compound; space group; functional; result
EuPd₂Si₂; I4/mmm; DFT-r2SCAN; magnetic moment 0.00 μB per atom
Ba(PF₆)₂ (barium hexafluorophosphate); P3̄m1; DFT-r2SCAN; electronic permittivity by r2SCAN 1.95
Ca₄Ga₃; P4/nmm; DFT-r2SCAN; formation energy -0.39 eV per atom
SrIn₄; I4/mmm; the RPA on formation and cohesion (on PBEsol's orbitals); cohesive energy by the RPA 2.49 eV per atom
Ti2OF4; Immm; DFT-r2SCAN; "largest atomic moment 0.49 μB; magnetisation 0.00 T; size of the spin polarisation at Fermi level 0.0 %; lead of parallel spins over the best other order -29.7 meV per magnetic atom"
Pd₂HgIn; P4/mmm; PBEsol, harmonic; "lowest optical phonon at Γ (negative if imaginary) by PBEsol 90 cm⁻¹; highest phonon at Γ without the LO shift by PBEsol 162 cm⁻¹; lowest phonon among the waves that double the cell (negative if imaginary) by PBEsol 33 cm⁻¹; most imaginary phonon (negative, or 0 if there is none) by PBEsol 0 cm⁻¹; top of the phonon spectrum by PBEsol 188 cm⁻¹; mean phonon frequency by PBEsol 105 cm⁻¹"
MgNiO₃; P6₃22; r²SCAN+U; formation energy -1.62 eV per atom
(S₂Cl₃)₂(SO₄); C2; r²SCAN+D4; formation energy -0.49 eV per atom
YHCl₂; P6₃/mmc; rev-vdW-DF2; magnetic moment 0.00 μB per atom
FeOsIr; Amm2; DFT-r2SCAN; "largest atomic moment 2.88 μB; magnetisation 0.00 T; size of the spin polarisation at Fermi level 0.0 %; lead of parallel spins over the best other order -120.4 meV per magnetic atom"
VMoO₄F₂; P1̄; r²SCAN+rVV10; lead of parallel spins over the best other order -31.7 meV per magnetic atom
ZnIBr; Pna2₁; HSEsol; "calculated least direct gap 4.12 eV; density 4.40 g/cm³; energy above competing phases 11 meV/atom"